## Ru-Co-Ni compound RuCo2Ni2 in R-3m
PBEsol results
transverse sound velocity vt of the polycrystalline aggregate: 3.486 km s⁻¹
Debye temperature (elastic): 518.2 K

## calcium platinum hydride CaPtH4 in Immm
PBEsol results
transverse sound velocity vt of the polycrystalline aggregate: 1.774 km s⁻¹
Debye temperature (elastic): 271.5 K